1. AlYBN3 [P3m1]: r2SCAN mass density 4.152 g cm⁻³, mean nearest-neighbour distance 1.787 angstrom, lattice parameter a 3.146 angstrom, c 7.875 angstrom, mean Y-site bond distance (CN = 4) 2.160 angstrom
2. LuSi2TaO8 [I-4], (001) in-plane biaxial strain of +2.4%, no out-of-plane cell relaxation: HSE06@PBE calculated bandgap energy 5.15 eV
3. Ta2HfV2C5 [Immm], (010) biaxial strain, ε = -0.8%: PBEsol strain energy 3.656 meV per atom, avg. in-plane stress (+ = tension) -6.462 GPa
4. In2B2N3Sb [Cm]: PBE mean atomic volume 16.3 Å³ per atom
5. SbBiO4 [Cmcm]: LDA (remark: doubtful) calculated direct gap Eg,dir 2.300 eV
6. Li2PbSi [P63/mmc]: PBE (remark: doubtful: it includes the strain energy of another functional's geometry) enthalpy of formation 0.10 eV per atom
7. TeSe2 [P43212]: RPBE calculated direct gap Eg,dir 0.922 eV
8. SiGe3O8 [Immm], -3% biaxial strain in the (001) plane: PBE mean atomic volume 8.8 Å³ per atom